Simulation summary

| Compound | Case | Method | Remark | Result |
|---|---|---|---|---|
| reconstructed a-SiO2 surface with free OH groups, further modified with 5.5 HF per nm² | recoil ejection of H from the surface, kick along the outward normal to the H atom and not to its ligands, which has 1 H-F bond to the surface or its ligands and lies 2.42 Å below the highest atom, 1.45 nm² cell at 0 K | DFT-r2SCAN | not checked against measurements; a learned potential made the glass | unrelaxed removal energy of neutral H (all atoms fixed) 6.04 eV |
| amorphous HfO2 initially with 6.7 OH per nm², after 0.8 per nm² of the OH were replaced with Br | recoil ejection of Br from the surface, outermost Br coordinated to 1 Hf of the surface, kicked straight out along the normal, lateral cell area 1.19 nm², 0 K | HSE06 on r2SCAN geometries | not checked against measurements; a learned potential made the glass | unrelaxed removal energy of neutral Br (all atoms fixed) 5.13 eV |